amorphous InGaZnO4 (cooled at 270 K/ps), O atom (bonded to 2 In, 1 Ga and 1 Zn at 1.88 to 2.36 Å), defect-free, quenched sample 7; HSE06 on r2SCAN geometries (remark: such values missed their lab check; a learned potential made the glass); ¹⁷O quadrupole coupling constant (C_Q) 2.93 MHz
pristine Cu(111), reaction RuCp2 → C10H9Ru* + H* (by C-H scission; RuCp2 = bis(cyclopentadienyl)ruthenium), 0.88 nm² cell; r2SCAN+rVV10; d_TS(C–H) of the bond cleaved in the reaction 1.71 angstrom; TS imaginary frequency (lower bound) 388 cm^-1; zero-point vibrational energy (ZPVE) correction to the transition-state energy vs separated reactants -0.17 eV